Calculated properties

At the r²SCAN+rVV10 level, orthorhombic KGdCdTe3 (space group Cmcm) shows a formation energy per atom of -1.25 eV per atom. At the DFT-r2SCAN level, cubic Ta6NiRh (space group Pm-3) shows a Ta 5d partial density of states at the Fermi level per eV per Ta atom of 0.52, a Ni 3d partial density of states at the Fermi level per eV per Ni atom of 1.01 and a Rh 4d partial density of states at the Fermi level per eV per Rh atom of 0.32. According to DFT-r2SCAN, CsCrH4 (space group C2/m) has an average Bader charge of Cs of 0.82 e, an average Bader charge of Cr of 1.21 e and an average Bader charge of H of -0.51 e. According to r²SCAN+rVV10, Cs2SnI2Br4 (space group I4/mmm) has a formation energy per atom of -1.32 eV per atom. At the DFT-r2SCAN level, Li6UTi2N6 (space group P-31m) shows an average Bader charge of Li of 0.85 e, an average Bader charge of U of 2.26 e, an average Bader charge of Ti of 1.93 e and an average Bader charge of N of -1.87 e. At the DFT-r2SCAN level, monoclinic Sc4Hf3Zr (space group C2/m) shows an average Bader charge of Sc of 1.04 e, an average Bader charge of Hf of -1.15 e and an average Bader charge of Zr of -0.55 e. According to DFT-r2SCAN, Al16Si2B6O37 (space group C2/m) has an average Bader charge of Al of 2.59 e, an average Bader charge of Si of 3.35 e, an average Bader charge of B of 2.44 e and an average Bader charge of O of -1.70 e. According to DFT-r2SCAN, VNiRh2 (space group R-3m) (remark: metallic, and in good metals electrons carry most of the heat) has a Pugh's ratio B/G of 1.90, a longitudinal speed of sound of 6.24 km s⁻¹, a speed of sound (transverse waves) of 3.47 km s⁻¹, an average speed of sound of 3.87 km s⁻¹, a Debye temp. of 493 K and a κ_min of 1.3 W/(m K). At the DFT-r2SCAN level, cubic YRh4Bi (space group F-43m) shows a real dielectric function ε_1(633 nm) of -13 and an imaginary relative permittivity (2nk) at 633 nm of 25. According to DFT-r2SCAN, monoclinic Nd2MgPtO6 (space group P21/c) has a formation energy per atom of -2.71 eV per atom. At the r²SCAN+U level, orthorhombic CaCuF4 (space group Pnc2) shows a per-atom electron population of the occupied Cu(3d) states of 9.1, an occupied Cu 3d band center relative to the valence band maximum of -3.14 eV, a per-atom electron population of the occupied F(2p) states of 5.8 and an occupied F 2p band center relative to the valence band maximum of -3.01 eV. At the DFT-r2SCAN level, tetragonal CoRh4CuGa2 (space group P4/mmm) shows a magnetization M of 0.46 μ_B/atom. At the r²SCAN+U level, La2NiFeO6 (space group C2/m) shows a shortest Fe–O distance of 1.95 Å, a shortest Ni–O distance of 1.99 Å and a shortest La–O distance of 2.40 Å. According to DFT-r2SCAN, orthorhombic PdRuO4 (space group Cmmm) has a L* value of 73, a CIELAB a* of -6, a b* of -5 and a CIELAB chroma C* of 8. According to r²SCAN+rVV10, SrZrSb2 (space group R-3m) has a shortest Zr–Sb distance of 2.96 Å and a shortest Sr–Sb distance of 3.28 Å. According to r²SCAN+rVV10, 1T-PtS2 (space group P-3m1) has a stiffness matrix element C11 of 212 GPa, a stiffness matrix element C12 of 64.3 GPa, a stiffness matrix element C13 of 27.1 GPa, a stiffness matrix element C33 of 23.4 GPa, a stiffness matrix element C44 of 25.7 GPa and a stiffness matrix element C14 of -15.6 GPa.